Computed values

We ran RPBE on the (001) surface of Lu6Y6Ni2CuGa3Ge6 (space group P21/m) and found that its adsorption energy of H by RPBE is -0.56 eV, its adsorption energy of NH by RPBE is -0.69 eV and its adsorption energy of H less that of NH by RPBE is 0.13 eV.
When the (001) surface of Fe3Pd (space group P4/nmm) (slab: large) is calculated with RPBE, the adsorption energy of H by RPBE is -0.24 eV, the adsorption energy of N by RPBE is -0.76 eV and the adsorption energy of H less that of N by RPBE is 0.51 eV.